Computed values

crystal & space group & theory & formation energy [eV per atom] \\
\hline
NbNiCu2 & P4mm, #99 & HSE06 & 0.05 \\